According to harmonic transition-state theory on r²SCAN+rVV10//rev-vdW-DF2, the reaction AlI* → Al* + I* on Al-terminated γ-TiAl(110) (remark: the same calculation in rev-vdW-DF2 missed its lab check on barriers; the energy of spin polarization is rev-vdW-DF2's; the slab's lower magnetic state isn't used) has a log10 of the forward rate constant in s⁻¹ at 200 °C of 2.6, a log10 of the forward rate constant in s⁻¹ at 300 °C of 4.3, a log10 of the forward rate constant in s⁻¹ at 400 °C of 5.6, a 300 °C reverse rate constant per site at unit coverages, log10(k/s⁻¹) of 11.8 and a base-10 logarithm of the reactive sticking coefficient at 300 °C of 0.0.
At the rev-vdW-DF2//r²SCAN+rVV10 level, the etch step (*C)3Si(OH) + HF(g) + H2O(g) → (*C)2SiF(OH) + *CH + H2O(g) (HF breaking the Si-C back bond, with H2O as the proton's relay) on 4H-SiC(0001) slab with one OH adsorbed on each top-layer Si atom (0.98 nm² cell) (remark: not checked against measurements; on the hexagonally stacked one of this polytype's two terraces) shows a co-adsorption energy of the two reactant molecules (negative if bound) of -0.97 eV, an energy of the separated products relative to the separated reactants of 1.71 eV, a reaction energy from separated reactants to separated products at the most favorable site found of 1.48 eV and a ΔE_rxn from isolated reactants to adsorbed products (before desorption) of 1.29 eV.
At the harmonic transition-state theory on RPBE//rev-vdW-DF2 level, *MoOI → *MoI + *O over Mo(111) shows a log10 of the forward rate constant in s⁻¹ at 200 °C of 5.0, a log10 of the forward rate constant in s⁻¹ at 300 °C of 6.4, a log10 of the forward rate constant in s⁻¹ at 400 °C of 7.4 and a 300 °C reverse rate constant per site at unit coverages, log10(k/s⁻¹) of 10.7.
At the PBEsol level, interstitial Ta diffusion in monoclinic HfO2 (path: the lowest for long-range travel along one line, charge +2) (remark: a rival form or path lies close; the supercell may bias an open shell's anisotropy; not checked against measurements) shows a lowest principal value of the migration dipole tensor, P_saddle − ⟨P_ground⟩ with the ground state averaged over its orientations (positive when it dilates the lattice) of -10.5 eV, a middle eigenvalue of ΔP = P_saddle − ⟨P_ground state⟩, with ⟨ ⟩ the average over orientations (positive for lattice expansion) of 7.3 eV and a ΔP_max, largest principal elastic dipole of the transition state after subtracting the orientation-averaged ground-state dipole (positive for dilatation of the crystal) of 20.7 eV.
At the r²SCAN+rVV10 level, a shorted MIM capacitor with a monoclinic (P21/c) Hf0.5Zr0.5O2(001) dielectric and Ru(0001) electrodes (8 cation planes thick, ordered alloy, clamped to the polar phase's lattice, twofold axis a along the polar phase's long axis, hcp Ru strained to fit the film, abrupt single-domain model, at the wider of its two interfaces) (remark: not checked against measurements; the electrode is strained by up to 5.9%) shows an interfacial O–Ru contact density (O in the film, Ru in the electrode) of 11.4 per nm², a d_min(O_film–Ru_electrode) of 2.12 Å, an average O–Ru contact length (O in the film, Ru in the electrode) of 2.19 Å, an interfacial Hf–Ru contact density (Hf in the film, Ru in the electrode) of 13.9 per nm², a d_min(Hf_film–Ru_electrode) of 2.89 Å and an average Hf–Ru contact length (Hf in the film, Ru in the electrode) of 3.20 Å.
At the r2SCAN level, Zn diffusing by the vacancy mechanism in tantalum silicide TaSi2 (space group #180) (on Si's site, paired with a vacancy of Si) shows a Q_Bader(Zn), lowest-energy state of -0.11 e, a magnetic moment of Zn in the lowest-energy state of 0.0 μ_B, a defect relaxation volume in the ground state of 1.3 Å³, a shortest Zn–Si interatomic distance in the most stable configuration of 2.53 Å and a shortest Zn–Ta interatomic distance in the most stable configuration of 2.65 Å.
At the r²SCAN+rVV10 level, one H2O molecule in organosilicate glass (SiCOH) with 25% of its bridges as Si-CH2-Si (Si32C16O48H32 model) (at one cell's lowest site, centred 2.26 Å from the nearest atom of the undisturbed glass, closest contact H to O 1.95 Å) (remark: not checked against measurements; the glass is a bond-switching model) shows a solution energy (relative to the free gas, negative if bound) of -0.59 eV and a change in zero-point energy on dissolution of 0.10 eV.
At the B2GP-PLYP-D3(BJ)//ωB97X-D3(BJ) level, the gas-phase dissociative ionization e⁻ + AsHMe → AsH + CH3⁺ + 2 e⁻ (remark: not checked against measurements) shows a 0 K thermochemical limit for the reaction of 12.21 eV.
At the one-shot HSE06 on r²SCAN+rVV10 orbitals and geometries level, an isolated slab with 6 metal-atom layers built from bulk P21/c ZrO2 in the (010) orientation (at -1.5% biaxial strain, bare) (remark: not checked against measurements; the k-mesh can miss a band edge) shows an electron affinity E_vac − EC (bulk EC, avg. of both faces) of 3.53 eV.
At the r²SCAN ΔSCF on r²SCAN+rVV10 geometries level, a surface Zn atom (bonded to 4 O, and to Cl of the adsorbate; 1.2 Å below the adsorbate-free surface's top heavy atom) beside reacted BCl3 (split into BCl (on O) and 2 × Cl (on Zn)) on hydroxyl-terminated wurtzite ZnO(0001) with bridging OH at a surface density of 5.6 nm⁻² (coverage 0.92 per nm²) (remark: its lab check passed, but had no case like this; the slab has an unscreened polarization field; other products may be lower) shows a Zn 2p3/2 core-level shift from the substrate line (final-state part only) of 0.27 eV.
At the ωB97M-V/SMD//B3LYP-D4 level, the intermediate in the aqueous cleavage of the Ge-F bond of Ge(OH)3-F by H3PO4 (3 further explicit waters, etchant at 1 mol/L, associative path; at this point: adduct) shows a Wiberg bond index of the Ge–F bond to the leaving group of 0.50, a partial charge on the central Ge from IAO population analysis of 1.79 e and an IAO-derived partial atomic charge on the F being displaced of -0.64 e.
At the transition-state theory on ωB97M-V//r²SCAN+rVV10 with a CCSD(T) cluster correction level, the reaction SiCl4(g) + H* → SiCl3* + HCl(g) (exchange with a surface group; the two bonds swap partners) at a surface Si atom at a step's edge on H-passivated Si(001)-(2×1) with nonrebonded SB step edges (4.73 nm² cell) (remark: not checked against measurements) shows a log10 of the surface reaction rate constant in s⁻¹, starting from the adsorbed state, at 800 °C of -0.4 and a log10 of the surface reaction rate constant in s⁻¹, starting from the adsorbed state, at 1000 °C of 1.7.